DFT results

compound & case & method & remark & result \\
\hline
bilayer of α-In2Se3-type Ga2S3 (fourfold side down) on α-In2Se3-type Ga2S3 (fourfold side up) in AcBbA CbBaC stacking & stacking sequence read from the bottom up, capital letters denote anions & optB86b-vdW & not checked against measurements & ω_shear (rigid layers) 16.3 cm-1; interlayer breathing mode of rigid layers 28.1 cm-1 \\
bilayer of α-In2Se3-type Ga2Se3 (fourfold side down) in AbBcA CaAbC stacking & stacking sequence read from the bottom up, capital letters denote anions & r²SCAN+rVV10 & rough, as the fitted sliding curve is poor & ω_shear (rigid layers) 11.6 cm-1 \\